Simulation summary

Task: estimate the MACE-MPA-0 (machine-learned potential) result for Mg$_5$CuIn (P4/mmm, No. 123).
Answer: formation energy per atom -0.05 eV per atom

Task: estimate the hybrid DFT (HSE06) result for IrCuC$_4$ (Cmmm, No. 65).
Answer: formation energy per atom 2.38 eV per atom

Q: What does DFT (r2SCAN) give for Rh$_6$PdPt (Cmmm, No. 65)?
A: The formation energy per atom is 0.02 eV per atom.

Task: estimate the hybrid DFT (HSE06) result for RuNiAg$_2$Al$_6$ (Amm2, No. 38) (remark: doubtful: it includes the strain energy of another functional's geometry).
Answer: formation energy per atom -0.28 eV per atom